crystal, system, method, remark, reverse activation barrier from the separately adsorbed products [eV]
the reaction HCOOH* → HCO* + OH* on Mo(110) precovered with 7.1 CO per nm², 1.12 nm² cell, rev-vdW-DF2, "this method missed its lab check on clean surfaces' barriers; the layer rearranges into a higher form than its reference, and a lower one may exist", 1.73